Calculated properties

Q: What does SevenNet-l3i5 (machine-learned potential) give for K<sub>2</sub>PdS<sub>3</sub> (C2/m)?
A: The formation energy from the elements is -0.55 eV/atom.

Q: What does DD-r²SCANH give for Mg2CdZn2O5 (R-3m)?
A: The calculated minimum direct band gap is 4.042 eV.